Computed values

## Lu$_2$BiSbO$_8$ (No. 5)
r2SCAN results
unit cell dimension a: 7.006 Å
lattice parameter b: 10.90 Å
cell parameter along the c axis: 5.110 Å
D$_{calc}$: 9.064 g/cm^3
average nearest-neighbour interatomic distance: 2.034 Å
angle between the a and c axes of the conventional cell: 130.6 °

## Zn$_2$STe (No. 156), +1.5% strain applied along the [0001] axis
r2SCAN results
unit cell dimension a: 4.051 Å
cell parameter along the c axis: 6.787 Å
D$_{calc}$: 4.999 g/cm^3
average nearest-neighbour interatomic distance: 2.425 Å
minimum first-shell distance around S: 2.341 Å
maximum first-shell bond length around sulfur: 2.440 Å

## LiZn$_2$GaS$_4$ (No. 121), P = 10 GPa
r2SCAN results
unit cell dimension a: 5.226 Å
cell parameter along the c axis: 10.20 Å
D$_{calc}$: 4.001 g/cm^3
average nearest-neighbour interatomic distance: 2.235 Å
minimum first-shell distance around S: 2.224 Å
maximum first-shell bond length around sulfur: 2.257 Å

## Nb$_{10}$SnPb (No. 12), -0.75% strain applied along the [100] axis
r2SCAN results
unit cell dimension a: 9.231 Å
lattice parameter b: 6.998 Å
cell parameter along the c axis: 7.301 Å
D$_{calc}$: 9.313 g/cm^3
average nearest-neighbour interatomic distance: 2.850 Å
minimum first-shell distance around Nb: 2.841 Å